{"formula": "Mg3Cu2", "sg": "P-3m1", "xc": "mBEEF", "density of states within about 0.2 eV of the Fermi level [states/eV per atom]": 0.447}
{"formula": "Co2PtNi", "sg": "I4/mmm", "case": "ε_biax = -3% in the (100) plane", "xc": "rMS-RPBEl", "density of states within about 0.2 eV of the Fermi level [states/eV per atom]": 0.778, "mean Fermi velocity [10⁵ m/s]": 3.860, "spin polarisation near the Fermi level [%]": -60.28, "largest spin moment on one atom [μB]": 1.980}
{"formula": "Sc2InAlN4", "sg": "Cmmm", "xc": "r2SCAN", "formation energy [eV/atom]": -1.3}
{"formula": "PtCoO2 delafossite", "case": "ε_biax = +1.2% in the (0001) plane", "xc": "r2SCAN", "volume [Å³/atom]": 10}